With r2SCAN, we obtain for Ru replacing Ni at the Σ9 (221) symmetric tilt boundary about [1-10] in CsCl-type NiAl (on a Ni site at a distance of 2.8 Å from the grain boundary plane, 1 solute atom per 0.74 nm² of boundary) (remark: not checked against measurements) a segregation energy relative to a substitutional site in bulk NiAl (negative = favorable segregation) of 0.38 eV.